SrCa8Mg4 in I4/mmm by DFT (PBEsol) => K0 21 GPa
rock-salt CaSe in Fm-3m by r2SCAN meta-GGA => K0 52 GPa; vs experiment: bulk modulus 51 GPa
Nb2Ni3Al in P63/mmc by MACE-MPA-0 (machine-learned potential) => K0 175 GPa
La3MnGaS7 in P63 by r2SCAN meta-GGA (remark: not the ground state) => K0 58 GPa
V2CdCl6 in C2/m by rVV10 (remark: not the ground state) => K0 27 GPa
HfCu2Si2 in I4/mmm by DFT (PBEsol) => K0 161 GPa
chalcopyrite CuInSe2 in I-42d by PET-OMat-S (machine-learned potential) => K0 54 GPa; vs experiment: bulk modulus 62 GPa (chalcopyrite)
Cr4Ru in I4/m by DFT (PBEsol) => K0 291 GPa
Ta2WMn in Fm-3m by PET-OMat-S (machine-learned potential) => K0 239 GPa
MnAu2Ag6 in C2/m by DFT (PBEsol) => K0 129 GPa
SrZnGe in P-6m2 by PET-OMat-S (machine-learned potential) => K0 43 GPa
LiVF4 in Cmmm by WC => K0 63 GPa
Pb2Zr3O8 in C2/m by MACE-MPA-0 (machine-learned potential) => K0 77 GPa
Ir2BiSbSe2 in P21 by PET-MAD-S 1.6 (machine-learned potential) => K0 121 GPa
LaAuAl5Ga in P4mm by PET-OMAD-S (machine-learned potential) => K0 78 GPa
La8Al2Sb2Se3S in C2/m by MACE-MPA-0 (machine-learned potential) => K0 54 GPa
Mo6Cr7 in R-3m by r2SCAN meta-GGA => K0 272 GPa
Mg2Zn3S4Se in Cm by DFT (PBEsol) => K0 66 GPa
CaPt3PdB in P6/mmm by HISS => K0 161 GPa
CuGaSn2O6 in R3 by MACE-MPA-0 (machine-learned potential) => K0 150 GPa
Ba2Sb3AsP2 in P1 by PET-OMAD-S (machine-learned potential) => K0 35 GPa
CdHg4Se2Te3 in R3m by Stillinger-Weber (force field) => K0 46 GPa
Ag2HgSiSeTe3 in Cm by DFT (PBEsol) => K0 42 GPa
Zr4Pd3PtIn8 in I4/mmm by DFT (PBEsol) => K0 120 GPa
Sb2S2Te in R-3m by PET-OMat-S+D3(BJ) (machine-learned potential) => K0 42 GPa
Ti5ZnSb2 in I4/mcm by PET-OMAD-S (machine-learned potential) => K0 118 GPa
Sr2Rh4ZnSn3 in P-4m2 by DFT (PBEsol) => K0 103 GPa
AlGaPSb in Pm by vdW-DF2 => K0 48 GPa
InAl6N7 in Imm2 by SevenNet-0 (machine-learned potential) => K0 190 GPa
CsNaCuP in P21/m by r2SCAN meta-GGA => K0 21 GPa
CoPTe in Pmn21 by PET-OMat-S (machine-learned potential) => K0 121 GPa
VMn2Zn in P4/mmm by SevenNet-l3i5 (machine-learned potential) (remark: doubtful: it relaxed to a cell whose proportions differ from the given one's by over 8%) => K0 131 GPa